Computed values

Crystal, Symmetry, System, Functional, WF [eV]
Zr3PtN, Cmcm, "(110) surface, 12.8 Å film", HISS, 3.21